Crystal	Space group	Functional	Modulus of elasticity in shear [GPa]	Young's modulus E [GPa]
LaLu3IrAu3	Pm	r²SCAN	28	75
TlBiF4	P4/mmm	r²SCAN	26	68